Computed values

- BaAu2As2 [P21/m]: r2SCAN meta-GGA formation energy per atom -0.6 eV atom⁻¹
- Pb2MgSe3 [Immm], +2% biaxial strain in the (001) plane: r2SCAN meta-GGA direction-averaged hole mass mh (harmonic mean) 0.226 m₀, elastic strain energy 6.419 meV atom⁻¹, average in-plane stress (tensile positive) 1.914 GPa
- InNbO4 [#9]: r2SCAN meta-GGA formation energy per atom -2.4 eV atom⁻¹
- Hf4Ru8SnGe3 [Pm-3m]: PET-OMat-S (machine-learned potential) softest optical mode frequency at q = 0 (negative if unstable) 110.8 cm-1